First-principles data

Q: What does DFT (r2SCAN) give for Sr2CaO3 in P-3m1?
A: The crystal density is 4.55 g/cm3, the E_hull (compound itself excluded from the hull) is 25 meV/atom and the atomization energy per atom is 5.40 eV/atom.

Q: What does r2SCAN, with independent particles give for PbPd2O4 in I41/a?
A: The imaginary refractive index k of the film at 193 nm is 1.38, the thin-film refractive index (n) at λ = 193 nm is 1.76 and the film thickness required to reach an optical density of 3 at 193 nm is 78 nm.